Simulation summary

Zn2SiO4 in non-crystalline form, reaction Zn-O + HF → Zn-F + H-O of one molecule with one Zn-O bond, at one 2.05 Å bond picked as typical, with the attacked Zn bonded to 4 O, and the leaving O to 1 Si and 2 Zn at angles of 104° and 116° to the bond, in the product
functional: r2SCAN+rVV10
remark: a learned potential made the glass; other bonds change too
attacked-Zn Bader charge: 1.35 e
Bader charge q(O) of the leaving atom: -1.48 e
Bader charge of the molecule-derived F: -0.78 e
net atomic charge of the transferred H from Bader analysis: 0.66 e

ZnSnO3 in non-crystalline form, reaction Zn-O + NH3 → Zn-NH2 + H-O of one molecule with one Zn-O bond, at one 2.09 Å bond picked as typical, with the attacked Zn bonded to 4 O, and the leaving O to 2 Sn and 1 Zn at angles of 95° and 140° to the bond, in the product
functional: r2SCAN+rVV10
remark: a learned potential made the glass; other bonds change too
attacked-Zn Bader charge: 1.27 e
Bader charge q(O) of the leaving atom: -1.32 e
Bader charge of the molecule-derived N: -1.38 e
net atomic charge of the transferred H from Bader analysis: 0.64 e